Simulation summary

MnFeCoSi in F-43m, neutral Mn-on-Co antisite, 32-atom cell, from the pure elements by LDA -> energy of formation 0.06 eV
(1 0 0) TiSi2-type TiGe₂ surface, t_film = 5.1 Å by PET-OMat-S (machine-learned potential) -> surface energy per unit area 0.92 J/m^2
(1 0 0) ordered MgSn₀.₅Si₀.₅N₂ surface in No. 82, t_film = 4.7 Å by HSE06@PBE -> E_vac − E_VBM 5.21 eV
(11-20) wurtzite ZnS surface in No. 186, t_film = 5.8 Å by HSE06@PBE -> E_vac − E_VBM 7.07 eV; vs expt.: ZnS (phase not stated): ionisation energy = 7.5 eV (photothreshold)
(11-20) NaNCO surface in No. 160, t_film = 3.5 Å by r2SCAN -> computed bandgap 5.62 eV
In₂CS in No. 156 by PBEsol (remark: doubtful) -> Hill shear modulus 31.54 GPa, polycrystalline Young's modulus (Hill) 83.00 GPa, second-order elastic constant C11 137.3 GPa, second-order elastic constant C12 63.71 GPa, second-order elastic constant C13 34.00 GPa, second-order elastic constant C33 140.2 GPa
yttrium scandium indium nitride (YScInN₃) in No. 164 by PBEsol -> lattice parameter along the a axis 3.322 Å, lattice constant c 15.90 Å
ScAlPAs in No. 31 by PBEsol -> lattice parameter along the a axis 4.088 Å, b 7.734 Å, lattice constant c 5.614 Å, ρ_calc 3.327 g/cc, mean NN distance 2.437 Å, minimum nearest-neighbour distance 2.352 Å
Co-Ni-Cu compound Co₄Ni₃Cu₅ in No. 25 by PBE -> computed bandgap 0.00 eV
ordered W₀.₅Mo₀.₅S₀.₅Te₁.₅ in No. 8, two-dimensional crystal, 1-layer by LDA (remark: doubtful) -> E_vac − E_VBM 5.36 eV
D022 VAl₃ in No. 139 by PBEsol -> average band velocity magnitude at EF 2.090 10⁵ m/s
Ca-Au-Pb compound Ca₂Au₂Pb in No. 127, (1 0 0) face, t_film = 7.8 Å by LDA -> surface energy per unit area 1.00 J/m^2
lutetium gallium oxide (LuGaO₃) in No. 161 by PBEsol -> K0 160 GPa
barium strontium bismuth antimonide (BaSrBi₃Sb₃) in No. 115 by PBE -> formation energy -0.51 eV atom⁻¹
ordered Sn₀.₅Ge₀.₅N in No. 46 by PET-OMat-S (machine-learned potential) -> cell volume per atom 14.4 Å³ per atom
tungsten vanadium oxide (WVO₄) in No. 65, (0 1 0) face, t_film = 6.9 Å by PBE -> mean NN distance 1.940 Å, slab thickness d between the centres of the outermost atoms 6.441 Å, minimum nearest-neighbour distance 1.892 Å
(11-20) ordered Cd₀.₄Zn₀.₆S₀.₆Se₀.₄ surface in No. 160, t_film = 5.9 Å by PBE -> computed Eg (direct) 2.188 eV
(11-20) MnSiSb₂ surface in No. 156, t_film = 4.0 Å by PBEsol -> mean NN distance 2.548 Å, slab thickness d between the centres of the outermost atoms 3.043 Å, minimum nearest-neighbour distance 2.505 Å
(0 0 1) RuPtGeSi surface in No. 4, t_film = 9.8 Å by PBE -> mean NN distance 2.480 Å, slab thickness d between the centres of the outermost atoms 8.462 Å, minimum nearest-neighbour distance 2.375 Å
(1 1 1) cubic SrF₂ surface in No. 225, t_film = 16.9 Å by PBEsol+D3(BJ) (remark: doubtful: it includes the strain energy of another functional's geometry) -> surface energy per unit area 0.60 J/m^2; vs expt.: surface energy = 0.42 J/m² (single crystal, (111) face, cleavage)
hafnium tungsten oxide (HfWO₅) in No. 26, neutral Liᵢ defect, 28-atom cell, chemical potentials of the pure elements by PBEsol -> energy of formation -0.75 eV
Li5NCl2 in R-3m, O substituting for N, 1 in 4 by PBE -> computed width of the largest electronic gap close to EF 2.206 eV, computed highest occupied to lowest unoccupied eigenvalue gap 0.000 eV
(0 1 0) ordered AlP₀.₅As₀.₅ surface in No. 8, t_film = 7.9 Å by PBE+D3 -> E_vac − E_VBM 5.39 eV
ScInN2 in P3m1, (11-20) surface, 5.3 Å film by PBEsol -> E_vac − E_VBM 4.48 eV